crystal; space group; case; functional; remark; energy of substitution [eV]
Mn2Al; I4/mmm; Co dopant on a Mn site (Co_Mn), 1 in 18; r2SCAN+rVV10; -; 0.15
NaH2I; P21/m; Br dopant on an I site (Br_I), 1 in 8; rev-vdW-DF2; -; -0.48
In2Ga3As4Sb; F222; Mg dopant on an In site (Mg_In), 1 in 6; LDA; doubtful: it includes the strain energy of another functional's geometry; -0.29
CdIn2S2Se2; C2; Te dopant on a S site (Te_S), 1 in 10; r2SCAN-L; doubtful: it includes the strain energy of another functional's geometry; 0.57
Cs2Zn3S4; Ibam; Ga dopant on a Zn site (Ga_Zn) (site 2 of 2), 1 in 12; PBEsol; -; 1.37
CoSb2-type iridium dinitride; -; Al dopant on a N site (Al_N) (site 1 of 2), 1 in 24; HSE06; -; 2.98
Ga3Al3PSb5; Pmm2; As dopant on a Sb site (As_Sb) (site 4 of 5), 1 in 10; r2SCAN+rVV10; -; -0.51
TaNb2MoC2; P3m1; Sn dopant on a Ta site (Sn_Ta), 1 in 4; HSE06; -; 3.36
VW5Mo6; Immm; Nb dopant on a Mo site (Nb_Mo) (next to 2 V and 6 W), 1 in 12; PET-OMAD-S (machine-learned potential); -; 0.00
SnSi6C2Ge5; P1; As dopant on a Ge site (As_Ge) (site 1 of 5), 1 in 10; rev-vdW-DF2; doubtful: it includes the strain energy of another functional's geometry; 0.44
Ba3SeO6; R-3; Cs dopant on a Ba site (Cs_Ba) (6-fold site), 1 in 9; PBEsol; -; 4.74
germanium disulphide; Fdd2; In dopant on a Ge site (In_Ge) (site 1 of 2), 1 in 12; r2SCAN+D3(BJ); doubtful: it includes the strain energy of another functional's geometry; 0.52
iron disilicide; P4/mmm; Ru dopant on a Fe site (Ru_Fe), 1 in 8; TM; -; 0.25
Nb2Si3C5; P3m1; B dopant on a C site (B_C) (site 3 of 5), 1 in 20; PBEsol; -; 0.92
B3 beryllium monosulfide; -; Ir dopant on a Be site (Ir_Be), 1 in 27; PBEsol; -; 4.72
Ti3Al; P63/mmc; Pb substituting for Ti, 1 in 18; HSE06; doubtful: it includes the strain energy of another functional's geometry; 0.86
Ti6NO; R-3; F dopant on an O site (F_O), 1 in 4; optPBE-vdW; doubtful: it includes the strain energy of another functional's geometry; 2.18
BeZn3S4; P-43m; Al dopant on a Zn site (Al_Zn), 1 in 12; HSE06; doubtful: it includes the strain energy of another functional's geometry; 1.83
ScFe4Ga; F-43m; Hf dopant on a Sc site (Hf_Sc), 1 in 4; PBEsol; -; -0.32
Hf2ZrVS8; P2/m; N dopant on a S site (N_S) (next to 2 Hf and 1 V), 1 in 16; PET-OMat-S (machine-learned potential); doubtful: it includes the strain energy of another functional's geometry; 0.61
Hf3Sn2S7Se3; P3m1; Sb dopant on a Se site (Sb_Se) (site 3 of 3), 1 in 9; SevenNet-l3i5 (machine-learned potential); doubtful: it includes the strain energy of another functional's geometry; 1.10
Mg3Nb6O11; P-3m1; W dopant on a Nb site (W_Nb), 1 in 12; vdW-DF-cx; doubtful: it includes the strain energy of another functional's geometry; 1.59
Ti6FeIn2; P-62m; W dopant on a Ti site (W_Ti) (13-fold site), 1 in 18; PET-OMAD-S (machine-learned potential); -; 0.96
Mg2In4Ga; P1; Si dopant on an In site (Si_In) (site 8 of 8), 1 in 16; LDA; doubtful: it includes the strain energy of another functional's geometry; 0.68